Computed values

Crystal & Space group & System & Functional & Remark & Defect formation energy [eV] \\
\hline
MgCu5 & F-43m & neutral Mg-on-Cu antisite (6-fold site), 48-atom cell, Cu-rich & SOGGA & doubtful: it includes the strain energy of another functional's geometry & 0.28 \\
PdPt$_{4}$MnAs & P4/mmm & neutral missing Pd atom (v$_{\mathrm{Pd}}$), 28-atom supercell, referenced to the pure elements & r2SCAN-L & doubtful: it includes the strain energy of another functional's geometry & 1.20 \\